Crystal & Space group & Theory & Remark & Magnetization M [Bohr magnetons per atom] \\
\hline
scheelite-type LiScF$_4$ & - & r2SCAN & - & 0.00 \\
Gd$_3$FeO$_6$ (gadolinium iron oxide) & No. 36 & r2SCAN & the magnetic order is undecided & 0.90 \\
In$_3$Te$_4$ (indium telluride) & No. 12 & r2SCAN & - & 0.00 \\
γ-CuMoO$_4$ & - & r2SCAN+U & the magnetic order is undecided & 0.00 \\
cubic elpasolite Cs$_2$NaTmCl$_6$ & - & r2SCAN & 4f moments left out & 0.00 \\
normal spinel MgIn$_2$S$_4$ & - & HSEsol & - & 0.00 \\
intermetallic LiMgCd & No. 63 & r2SCAN & - & 0.00 \\
intermetallic TiZn$_2$Al & No. 123 & r2SCAN & - & 0.00 \\